r²SCAN+rVV10 predicts that Sr2InSnSe5 (Cmc21) has a bare plasma frequency ωpl of 1.84 eV, a √⟨v_F²⟩ of 2.69 ×10⁵ m/s, a resistivity–mean free path product (ρλ) of 45.3 ×10⁻¹⁶ Ω m², an ωp,min of 0.95 eV, an ωp,max of 2.19 eV and a figure of merit ρλ along the optimal transport axis of 31.7 ×10⁻¹⁶ Ω m². r²SCAN gives ZrRh2 (P63/mmc) an atomic volume of 16.0 Å³/atom. r²SCAN predicts that Rb5ErMo4O16 (P2/c) has a minimum molybdenum–oxygen bond distance d_min of 1.74 Å, a minimum erbium–oxygen bond distance d_min of 2.21 Å and a minimum rubidium–oxygen bond distance d_min of 2.74 Å. r²SCAN+rVV10 predicts that HgRuBr2F4 (C2/m) has an atomic volume of 17.6 Å³/atom. r²SCAN predicts that HfPd6Sn (P4/mmm) has a minimum hafnium–palladium bond distance d_min of 2.80 Å, a nearest-neighbour Pd–Pd distance of 2.80 Å and a minimum palladium–tin bond distance d_min of 2.82 Å. r²SCAN+rVV10 predicts that CH4N3Rb (Pnma) has an electron DOS effective mass of 3.2 mₑ, a CB effective density of states at room temperature of 1.4e+20 cm^-3, an energy of the next conduction band above the lowest one of 0.00 eV, an effective mass (holes) of 2.4 mₑ, a density-of-states mass md* for holes of 2.8 mₑ and a NV (300 K) of 1.2e+20 cm^-3. r²SCAN shifted to the HSE06 gap predicts that Cm(OH)2Cl (P21/m) has a direct-transition absorption onset at α = 1 × 10⁴ cm⁻¹ of 6.57 eV, a theoretical excess of the optical onset over the energy gap of 0.17 eV, a direct-transition absorption onset at α = 10 × 10⁴ cm⁻¹ of 6.82 eV, a direct absorption coefficient at 589 nm of 0.00 per μm and a η_max of an ideal 0.5 μm thick solar cell (direct transitions only) of 0.0 %. r²SCAN with spin–orbit coupling gives FrHg3F7 (C2/m) a band gap Eg including spin-orbit coupling (r2SCAN) of 1.58 eV. r²SCAN gives YZr2NiCu2Al3 (Amm2) an elastic shear modulus of 60.7 GPa, a modulus of elasticity of 156 GPa, a lateral contraction ratio ν of 0.28, a D_calc of 5.83 g cm⁻³, a hydrostatic bulk modulus of 119 GPa and an A^U of 0.93. r²SCAN+rVV10 gives AgP15 (P-1) an EFG tensor eigenvalue Vzz for Ag of -7.43 ×10²¹ V/m² and an asymmetry parameter η of the Ag EFG tensor of 0.56. r²SCAN+U predicts that Sr4CoSbO8 (Cmmm) has an electron DOS effective mass of 11 mₑ, a CB effective density of states at room temperature of 9.8e+20 cm^-3, an energy distance to the next-lowest conduction band with the same spin orientation of 0.00 eV, an effective mass (holes) of 6.2 mₑ, a density-of-states mass md* for holes of 7.6 mₑ and a NV (300 K) of 5.2e+20 cm^-3. r²SCAN gives V2Mn (Cmcm) a spectral position of the reflectivity minimum of 460 nm and a reflectance at the dip of 55 %. r²SCAN gives SrNiPtGe2 (I-4m2) an Im ε_inter at ħω = 0.5 eV of 52, an Im ε_inter at ħω = 0.75 eV of 30, an Im ε_inter at ħω = 1 eV of 13, an Im ε_inter at ħω = 1.25 eV of 9.5, an Im ε_inter at ħω = 1.5 eV of 8.7 and an Im ε_inter at ħω = 2 eV of 8.2. r²SCAN gives 1212-type TlSr2CaCu2O7 a mean Bader charge on thallium atoms of 1.38 e, a mean Bader charge on strontium atoms of 1.61 e, a mean Bader charge on calcium atoms of 1.58 e, a mean Bader charge on copper atoms of 1.19 e and a mean Bader charge on oxygen atoms of -1.22 e. r²SCAN predicts that Sr2Ca8Zn (C2/m) has an EFG tensor eigenvalue Vzz for Sr of -1.50 ×10²¹ V/m², an asymmetry parameter η of the Sr EFG tensor of 0.49, an abs(CQ) for Sr of 11.1 MHz, a highest ν_NQR(Sr) of 1.81 MHz, an EFG tensor eigenvalue Vzz for Zn of 3.55 ×10²¹ V/m² and an asymmetry parameter η of the Zn EFG tensor of 0.66. r²SCAN+U+rVV10 predicts that TlFe2AuCl8 (P-1) has an electron DOS effective mass of 13 mₑ, a CB effective density of states at room temperature of 1.2e+21 cm^-3, an energy distance to the next-lowest conduction band with the same spin orientation of 0.00 eV, an effective mass (holes) of 10 mₑ, a density-of-states mass md* for holes of 6.4 mₑ and a NV (300 K) of 4.1e+20 cm^-3. r²SCAN predicts that BaCa2Au2 (I4/mmm) has an EFG tensor eigenvalue Vzz for Ba of 3.40 ×10²¹ V/m², an asymmetry parameter η of the Ba EFG tensor of 0.00, an abs(CQ) for Ba of 19.4 MHz, a highest ν_NQR(Ba) of 9.69 MHz, an EFG tensor eigenvalue Vzz for Ca of 0.26 ×10²¹ V/m² and an asymmetry parameter η of the Ca EFG tensor of 0.00. r²SCAN+rVV10 gives C14H16CoN6O4S2 (P-1) a C11 of 26.4 GPa, a C12 of 11.7 GPa, a C13 of 8.1 GPa, a C22 of 18.1 GPa, a C23 of 9.3 GPa and a C33 of 40.9 GPa. r²SCAN gives Pm2TbYN4 (P2/m) a m*h,b of 0.49 mₑ, a hole effective mass at 17° from the a* axis of 0.50 mₑ and an effective mass of holes at 17° to the c-axis of 0.52 mₑ. r²SCAN gives ScZrIrPd (F-43m) a Re(ε) at 633 nm of -5.6 and an imaginary part of the dielectric constant at a wavelength of 633 nm of 12. r²SCAN predicts that Zr8Pd3Ag (P4/mmm) has a reflectivity at 450 nm of 61 %, a reflectivity at 550 nm of 61 %, a reflectivity at 633 nm of 63 % and a reflectivity at 650 nm of 64 %. r²SCAN predicts that Y8IrIn2 (C2/m) has a 4d-projected electron count per Y site in the occupied bands of 2.0, an occupied Y 4d band center relative to the Fermi level of -1.47 eV, a 5d-projected electron count per Ir site in the occupied bands of 8.1, an occupied Ir 5d band center relative to the Fermi level of -2.93 eV, a 5s-projected electron count per In site in the occupied bands of 1.2 and an occupied In 5s band center relative to the Fermi level of -5.80 eV. r²SCAN gives Y4MgZn3 (Pmmm) a perceptual lightness L* of 76, a CIELAB a* of 1, a color parameter b* of 0.00 and a colour coordinate C* (CIELAB) of 1. r²SCAN gives CsPrP4O12 (P21) a 2p-projected electron count per O site in the occupied bands of 5.0 and an O 2p-band center vs. VBM (occupied states) of -2.65 eV. r²SCAN+rVV10 predicts that La2I5 (P21/m) has an absolute local spin moment on La including SOC of 0.19 μ_B. HSE06 gives Cs3Tl2InCl6 (C2/m) a theoretical electronic band gap of 3.73 eV. r²SCAN+rVV10 predicts that La8GeSb5 (I-4) has a mean Bader charge on lanthanum atoms of 1.33 e, a mean Bader charge on germanium atoms of -1.92 e and a mean Bader charge on antimony atoms of -1.74 e. r²SCAN+U+rVV10 gives Na2CuMnI6 (R3) a Cu 3d projected DOS at the Fermi level (states/eV per Cu atom) of 0.94, a Mn 3d projected DOS at the Fermi level (states/eV per Mn atom) of 0.36 and an I 5p projected DOS at the Fermi level (states/eV per I atom) of 0.66. r²SCAN predicts that ordered Ta2Sn0.5Ge0.5C (P-6m2) has a ρλ figure of merit along the worst transport axis of 24.5 ×10⁻¹⁶ Ω m². HSE06 gives C6H10N4O4 (P-1) a theoretical smallest direct gap of 3.10 eV and a theoretical band gap with SOC of 3.07 eV. r²SCAN+rVV10 gives YMgInSe3 (Cmcm) an electron effective mass of 0.59 mₑ. r²SCAN+rVV10 predicts that Rb2BaPa2S7 (I4/mmm) has an electron effective mass of 3.00 mₑ.